When HfZrSeS5 (Pm) is calculated with HSE, the calculated bandgap energy is 1.8 eV.

We ran r²SCAN on the (012) surface of Fe6GeB2 (C2/m) and found that its workfunction is 4.7 eV.

We ran r2SCAN+U on Mg2 Mn1 O6 W1 (R3, #146) and found that its formation energy from the elements is -2.6 eV atom⁻¹.

When lithium scandate (I41/amd, #141) is calculated with r2SCANh, the magnetization M is 0.0 μ_B/atom.